DFT (r2SCAN) run on RbLi2BrCl2 [Immm], uniaxial strain ∥ [010]: +1.6% finished: CBM effective mass = 0.41 m_e
r²SCAN+SOC run on macedonite (lead titanate), [110], [001] shear strain component = +2.25% (remark: doubtful) finished: CBM effective mass = 1.02 m_e
DFT (r2SCAN) run on Cs2InSb [P21/m], uniaxial strain ∥ [010]: -1% (remark: doubtful) finished: CBM effective mass = 1.01 m_e
DFT-PBEsol run on Na9AsTe3 [Pm-3m] finished: CBM effective mass = 0.17 m_e
BEEF-vdW run on LiBi2NbO6 [R3] (remark: doubtful) finished: CBM effective mass = 1.23 m_e
DFT-PBEsol run on rubidium dibromoiodide [R-3m], using the KIBr2 cell parameters finished: CBM effective mass = 0.67 m_e
rev-vdW-DF2 run on Cr2S3Se [P3m1], biaxial ε∥ = -0.5%, (0001) plane finished: CBM effective mass = 1.31 m_e
DFT (r2SCAN) run on Sr4Ca2SnGeSe8 [C2/m], [001], [010] shear strain component = +1.2% finished: CBM effective mass = 0.32 m_e
hybrid DFT (HSE06) run on cubic barium zirconate, biaxial ε∥ = -2%, (110) plane finished: CBM effective mass = 0.48 m_e
WC run on orthorhombic distrontium germanide finished: CBM effective mass = 0.11 m_e
hybrid DFT (HSE06) run on BaPdO3 [P63mc], using the CaPdO3 cell parameters finished: CBM effective mass = 1.03 m_e
r²SCAN+rVV10 run on C12H24N2S2 [P-1], under 1.5 GPa pressure finished: CBM effective mass = 3.14 m_e
GLLB-SC run on α-silver gallium oxide [R-3m], biaxial ε∥ = +1.5%, (0001) plane finished: CBM effective mass = 0.34 m_e
r²SCAN+D3(BJ) run on C14H18Ag2Cl4N2 [C2/m], biaxial ε∥ = -1.5%, (001) plane (remark: doubtful) finished: CBM effective mass = 1.51 m_e
DFT-PBEsol run on Ca3SrTa2O9 [P-3m1] finished: CBM effective mass = 0.60 m_e
DFT (r2SCAN) run on YZn2SbO6 [R3] finished: CBM effective mass = 0.32 m_e
DFT (r2SCAN) run on bismuth tungstate [Aea2] (remark: doubtful) finished: CBM effective mass = 1.83 m_e
r²SCAN+rVV10 run on C5H9Br4Hg2NO2 [P1] finished: CBM effective mass = 0.85 m_e
PBEsol+D3 run on C4H5IN2O [P-1], under 2 GPa pressure finished: CBM effective mass = 1.31 m_e
HISS run on C4H6N4O3S2 [P-1], under 2 GPa pressure finished: CBM effective mass = 2.25 m_e
DFT-PBEsol run on Sr4P2ClI [R-3m] finished: CBM effective mass = 0.43 m_e
LAK run on RaBi2O6 [P-31m] finished: CBM effective mass = 0.39 m_e
DFT (r2SCAN) run on Hg2SnSiP4 [I-4] finished: CBM effective mass = 0.07 m_e
rVV10 run on C12H12N2S2 [P-1], under 3 GPa pressure finished: CBM effective mass = 1.16 m_e